Simulation summary

A pair of substitutional W and Cl atoms on the Cu sublattice of copper (space group Fm-3m) (supercell with 108 lattice sites) was studied in RPBE on rescaled r²SCAN geometries (remark: the same calculation in r2SCAN missed its lab check on indium's pairs in Cu and Ag), where its E_b of the most stable configuration found (E_b > 0 for attraction) equals 0.106 eV.